{"compound": "rhombohedral KNa2Cu3P2", "space_group": "#166", "system": "Zn_Cu center, substitution level 1/12", "method": "DFT-PBEsol", "energy of substitution [eV]": 0.39}
{"compound": "LaNi2Ga", "space_group": "R-3m", "system": "Fe substituting for Ni, 1 in 16", "method": "DFT-PBEsol", "energy of substitution [eV]": 0.91}